Calculated properties

monoclinic AsPSnZn (space group #9) was studied in HSE06+SOC, where its n_i(600 K) equals 1.2e+14 per cm³ and its n_i(900 K) equals 1.2e+16 per cm³.